When a Si dangling bond (backed by three Si) near the interface of SiO2 on Si(001) (0.7 Å into the Si from interface 2, total charge +1, reaction: Si-H → bare Si + H in a nearby bond) is calculated with r²SCAN + harmonic transition-state theory (remark: one path at one site in one model; the products have a lower arrangement; only H's modes are counted; no tunnelling; the same calculation in HSE06 missed its lab check), the KIE (kH/kD) of the reverse reaction at 125 °C is 2.2 and the KIE (kH/kD) of the reverse reaction at 400 °C is 1.7.